According to r2SCAN, SrHfP2 (space group R-3m) has a phonon MFP at 50% of cumulative κ_L at 300 K from the Boltzmann transport equation with r2SCAN of 27.4 nm and a four-phonon scattering rate of heat-carrying phonons normalized to their total rate at 300 K (Boltzmann equation, r2SCAN functional) of 8.1 %.

At the r²SCAN+rVV10 level, AgIn₃Sb₂Te₂ (space group P4̄m2) shows a phonon MFP at 50% of cumulative κ_L at 300 K from the Boltzmann transport equation with r2SCAN of 42.6 nm, a four-phonon scattering rate of heat-carrying phonons normalized to their total rate at 300 K (Boltzmann equation, r2SCAN functional) of 28.5 % and an increase in lattice thermal conductivity on isotopic purification at 300 K (dispersion-corrected r2SCAN) of 0.34 %.